Task: estimate the r²SCAN+rVV10 result for MoO2Cl2 adsorbed on a free monolayer of MoSe2 (coverage 0.66 per nm², intact).
Answer: shortest non-bonded adsorbate Mo to surface Se distance 3.70 Å, largest Mo-O bond length change, adsorbed minus free molecule 0.005 Å and largest Mo-Cl bond length change, adsorbed minus free molecule 0.003 Å